How well do first-principles methods describe SrPd2Sb2 (P4/nmm)?

### Band gap
| source | value | notes |
|---|---|---|
| measured | 0 eV | CaBe2Ge2 type, a metal, no gap |
| optB88-vdW | 0.00 eV | calculated |
| LDA | 0.00 eV | calculated |
| LAK | 0.00 eV | calculated |
| MS-B86bl | 0.00 eV | calculated |
| r2SCAN+SOC | 0.00 eV | calculated |
| PBEsol | 0.00 eV | calculated |
| HSE06 | 0.00 eV | calculated |
| r2SCAN | 0.00 eV | calculated |
| HSEsol | 0.00 eV | calculated |
| PBE | 0.00 eV | calculated |
| r2SCAN+rVV10 | 0.00 eV | calculated |

### Lattice constant a
| source | value | notes |
|---|---|---|
| measured | 4.637 Å | CaBe2Ge2 type, polycrystal, 298 K, 1.9 K superconducting phase (HSP), powder XRD |
| r2SCAN | 4.676 Å | calculated |

### Lattice constant c
| source | value | notes |
|---|---|---|
| measured | 10.668 Å | CaBe2Ge2 type, polycrystal, 298 K, 1.9 K superconducting phase (HSP), powder XRD |
| r2SCAN | 10.73 Å | calculated |